Computed values

| Compound | Symmetry | Case | Theory | Density of states within about 0.4 eV of the Fermi level [states/eV per atom] |
|---|---|---|---|---|
| Bi3La8SnTe4 | R-3m | V_Te^{0} defect (site 2 of 2), 32-atom cell | r2SCAN+rVV10 | 0.472 |
| Ge3NiPd4Pt | P1 | - | HSE06 | 0.194 |
| PtRh3 | P63/mmc | Rh_Pt^{0} defect, 24-atom cell | PBEsol | 1.752 |
| Au15Pt | P-6m2 | Pt_Au^{0} defect (site 5 of 5), 32-atom cell | PBEsol | 0.353 |